| formula | case | method | remark | result |
|---|---|---|---|---|
| amorphous In-Ga oxide (In:Ga = 1:2) | O atom (neighbours Ga at 1.81 Å (which has 4 O), Ga at 1.87 Å (6 O), Ga at 1.93 Å (5 O)), defect-free, quenched sample 2 | r²SCAN ΔSCF | not checked against measurements; a learned potential made the glass | E_B(O 1s) − ⟨E_B(O 1s, defect-free film)⟩ 0.24 eV |
| wurtzite AlN with Sc on 33.3% of the cation sites | (0001) film at -1% biaxial strain, one quasi-random Al32Sc16N48 cell, lowest unconstrained path found for polarization reversal in 48 formula units | HSE06 on r²SCAN+rVV10 geometries | - | calculated bandgap (at the transition state) 4.4 eV |